{"formula": "HfIrCuSn", "sg": "I4̄m2, no. 119", "xc": "GGA-PBEsol", "V/N [Å3/atom]": 16.4}